First-principles data

Within transition-state theory on rev-vdW-DF2//r2SCAN+rVV10, H2O adsorbed on a full inhibitor layer of 3-hexyne (bound by hexyne + H* → C6H11*; 2.8 per nm²) on Cu2O(100) surface bearing 5.6 bridging OH groups per nm², representing the native oxide of copper (cell footprint 1.43 nm²) (remark: r2SCAN+rVV10 missed its lab check on layers' densities and losses) is found to have an Arrhenius Ea for molecular desorption at 250 °C of 0.38 eV, a common logarithm of k_des in s⁻¹ for the molecularly adsorbed species leaving intact at 150 °C of 11.4, a common logarithm of k_des in s⁻¹ for the molecularly adsorbed species leaving intact at 250 °C of 12.3 and a common logarithm of k_des in s⁻¹ for the molecularly adsorbed species leaving intact at 350 °C of 12.9.
Within DFT (r2SCAN), a Zn atom (bonded to 5 O; 2.58 Å from the defect) at interstitial H (charge -1; as H on metal; nearest metals Zn at 1.7 Å, In at 1.8 Å, Zn at 2.6 Å, Zn at 3.1 Å and Ga at 3.2 Å) in amorphous In-Ga-Zn oxide (In:Ga:Zn = 5:1:3) (remark: not checked against measurements; a learned potential made the glass; usually not the lowest form at this charge; without the cell's charged background, about 0.2 eV higher per unit of positive charge; with the core hole its sign may differ) is found to have a Zn 1s binding energy shift in the initial-state approximation, relative to the Zn mean in the pristine film of -0.53 eV and an initial-state Zn 1s core-level shift (CLS) from the same atom's binding energy in the pristine structure of 0.03 eV.
Within DFT (r2SCAN), an In atom (bonded to 5 O; 3.03 Å from the defect) at interstitial H (charge -1; as H on metal; nearest metals Zn at 1.7 Å, Ga at 1.9 Å, Zn at 2.6 Å, Ga at 2.9 Å and In at 3.0 Å) in amorphous In-Ga-Zn-O (In:Ga:Zn = 1:2:1) (remark: such values missed their lab check, which had only other elements; a learned potential made the glass; usually not the lowest form at this charge; includes a lasting rearrangement of the glass) is found to have a quadrupole coupling constant C_Q of ¹¹⁵In of -279 MHz and a ηQ of 0.72.
A Ta atom (in Cl3Ta; bonded to 3 Cl, and to 2 O of the surface) of the adsorbed product of the step O-H* + O-TaCl4* → (O)2TaCl3* + HCl (earlier: TaCl5 binds at O-H and loses Cl as HCl) on amorphous SiO2 with 4.1 OH per nm² (coverage 0.69 per nm²) was studied in r2SCAN ΔSCF on r2SCAN+rVV10 geometries (remark: not checked against measurements; one small patch, and a learned potential made the glass; the surface is metastable, as it has a lower form; the product may have lower forms; less sure for a transition metal in a compound), where its Ta 4f7/2 CLS relative to Ta coordinated to 5 Cl in an isolated TaCl5 molecule equals -0.60 eV, its Ta 4f7/2 XPS shift due to initial-state effects, relative to Ta with 5 bonded Cl neighbors in TaCl5 vapor equals -0.14 eV and its final-state term of ΔBE(Ta 4f7/2) vs. gas-phase TaCl5 (reference Ta bonded to 5 Cl) equals -0.46 eV.
Cleavage fracture on a (111) plane decorated with Ge_Si substitutional defects in cubic Si (Fd-3m, no. 227) (1.95 Ge atoms/nm² (1 per 4 primitive surface cells), charge-neutral supercell, cleaved between atomic layers 2.36 Å apart, Ge on the relaxed cleavage surface) was studied in DFT (r2SCAN) (remark: may depend on the slab's thickness; may be a surface state), where its energy to raise an electron from the highest filled state to the vacuum level at the face with Ge equals 4.98 eV.
the Mo(110) surface reaction step MoOF4(s) + AlH2(s) → MoOF3(s) + AlH2F(s), with (s) denoting an adsorbed surface species was studied in rev-vdW-DF2 (remark: this method missed its lab check), where its transition-state energy relative to the separately adsorbed reactants equals 0.28 eV.
Within RPBE on rescaled rev-vdW-DF2 geometries, F in place of one Ti atom 4.2 Å below the TiN(100) surface (structural relaxation displaces fluorine from the site) (remark: the same calculation in rev-vdW-DF2 missed its lab check on pure metals; run without spin, though it may be magnetic) is found to have a substitution energy of F for Ti (F referenced to gas-phase HF minus ½ H2, Ti to solid Ti) of 6.17 eV.
gaseous HfCp2H2⁺ (doublet, rearranged, cation of: bis(cyclopentadienyl)dihydridohafnium) was studied in ωB97X-D3(BJ), where its zero-point vibrational energy equals 5.055 eV.
the protonolysis channel of the gas-phase TaF5 + CH3CH(CH3)OH reaction leading to Ta(CH3CH(CH3)O)F4 + HF was studied in PBE0-D3(BJ)//ωB97X-D3(BJ) (remark: the same calculation in ωB97M-V missed its lab check on transition metals' reaction enthalpies), where its enthalpy change from reactants to products at 298 K equals -1.1 kJ/mol.
Within r2SCAN+rVV10, Mo(CO)6 adsorbed on a full inhibitor layer of 1-hexyne (bound by BuCCH → C6H9* + ½ H2; 5.4 per nm²), less one molecule per cell, on clean tungsten (110) surface (cell footprint 1.48 nm²) (remark: not checked against measurements; its electronic state is in doubt) is found to have a molecular adsorption energy (negative if bound) of -0.48 eV.
H2O adsorbed on Rh(111) precovered with 11.9 O per nm² (1.01 nm² cell) was studied in optB88-vdW//rev-vdW-DF2 (remark: the same calculation in rev-vdW-DF2 missed its lab check on clean surfaces), where its adsorption energy, with more negative values meaning stronger binding equals -0.72 eV and its adsorption energy relative to that on the clean surface (positive = destabilized) equals -0.21 eV.
The reaction HfCl4 → HfCl3* + Cl* at a full inhibitor layer of ethanol (bound by EtOH + OH* → C2H5O* + H2O; 5.9 per nm²), less one molecule per cell, on amorphous HfO2 film surface with an areal OH density of 6.7/nm² (cell footprint 1.19 nm²) was studied in optB88-vdW//r2SCAN+rVV10 (remark: not checked against measurements; one patch of a glass that a learned potential made), where its reaction energy to the adsorbed products, relative to the separated reactants equals -0.76 eV.